Calculated properties

We ran DFT-r2SCAN on Ge2Sb2Se2Te3 in No. 8 (+1% uniaxial strain along [100]) and found that its volume is 31 Å³ per atom.